DFT results

ZnRh2Se4 (space group Fd-3m); DFT (r2SCAN); constant-volume specific heat capacity at 298 K 0.278 J/g·K
barium aluminum titanium oxide BaAl2Ti2O8 (space group P-3, #147); DFT (r2SCAN); constant-volume specific heat capacity at 298 K 0.555 J/g·K
Ba2Mn(BO3)2 (space group R-3m); r2SCAN+U; constant-volume specific heat capacity at 298 K 0.432 J/g·K
Rb2Sn(IO3)6 (space group R-3, #148); DFT (r2SCAN); constant-volume specific heat capacity at 298 K 0.394 J/g·K
KAu(IO3)4 (space group C2, #5); DFT (r2SCAN); constant-volume specific heat capacity at 298 K 0.374 J/g·K
CdCrF6 (space group R-3); r2SCAN+U; constant-volume specific heat capacity at 298 K 0.594 J/g·K
lanthanum hafnium oxide La2HfO5 (space group Cmcm, #63); DFT (r2SCAN); constant-volume specific heat capacity at 298 K 0.307 J/g·K
lithium zinc oxide Li6ZnO4 (space group P42/nmc, #137); DFT (r2SCAN); constant-volume specific heat capacity at 298 K 1.15 J/g·K
Ba2MgC6O6N6 (space group R-3, #148); DFT (r2SCAN); constant-volume specific heat capacity at 298 K 0.518 J/g·K
PdTiTeO6 (space group P-31c, #163); DFT (r2SCAN); constant-volume specific heat capacity at 298 K 0.438 J/g·K
silver copper indium sulfide AgCuIn2S4 (space group I-4, #82); DFT (r2SCAN); constant-volume specific heat capacity at 298 K 0.348 J/g·K
strontium gallium phosphide Sr3Ga2P4 (space group C2/c, #15); DFT (r2SCAN); constant-volume specific heat capacity at 298 K 0.395 J/g·K
LaSF (space group P63/mmc, #194); DFT (r2SCAN); constant-volume specific heat capacity at 298 K 0.360 J/g·K
SrAg2V4O12 (space group P4/nbm); DFT (r2SCAN); constant-volume specific heat capacity at 298 K 0.511 J/g·K
Ac2O2Se (space group P-3m1, #164); DFT (r2SCAN); constant-volume specific heat capacity at 298 K 0.201 J/g·K
calcium fluoride Ca3F7 (space group C2/m, #12); DFT (r2SCAN); constant-volume specific heat capacity at 298 K 0.870 J/g·K
fergusonite GdTaO4 (space group C2/c, #15); DFT (r2SCAN); constant-volume specific heat capacity at 298 K 0.285 J/g·K
TmVO4 (space group I41/amd); DFT (r2SCAN); constant-volume specific heat capacity at 298 K 0.389 J/g·K
Rb2GeF6 (space group P-3m1, #164); DFT (r2SCAN); constant-volume specific heat capacity at 298 K 0.531 J/g·K
MnSeO3 (space group P21/c, #14); r2SCAN+U; constant-volume specific heat capacity at 298 K 0.534 J/g·K
K2Mn(SeO3)2 (space group R-3m); r2SCAN+U; constant-volume specific heat capacity at 298 K 0.573 J/g·K
Ba(ClO3)2·H2O (space group C2/c, #15); DFT (r2SCAN); constant-volume specific heat capacity at 298 K 0.623 J/g·K
UB2O6 (space group C2/c, #15); r2SCAN+rVV10; constant-volume specific heat capacity at 298 K 0.389 J/g·K
NaClO4·2H2O (space group P-1, #2); r2SCAN+rVV10; constant-volume specific heat capacity at 298 K 1.12 J/g·K
MnP2O8 (space group C2/c); r2SCAN+U; constant-volume specific heat capacity at 298 K 0.696 J/g·K
GdFeO3-type YTiO3; r2SCAN+U; constant-volume specific heat capacity at 298 K 0.532 J/g·K
BaGaAlS4 (space group P4/nbm); r2SCAN+rVV10; constant-volume specific heat capacity at 298 K 0.426 J/g·K
Ga2AlCrSe6 (space group C2/c); DFT (r2SCAN); constant-volume specific heat capacity at 298 K 0.337 J/g·K
La2Mn2O3Se2 (space group I4/mmm); DFT (r2SCAN); constant-volume specific heat capacity at 298 K 0.339 J/g·K
chromium fluoride CrF5 (space group Pbcm, #57); r2SCAN+U+rVV10; constant-volume specific heat capacity at 298 K 0.784 J/g·K
Cu2ZnHfS4 (space group I-42m); DFT (r2SCAN); constant-volume specific heat capacity at 298 K 0.364 J/g·K
SrAl2(P2O7)2 (space group P-1, #2); DFT (r2SCAN); constant-volume specific heat capacity at 298 K 0.657 J/g·K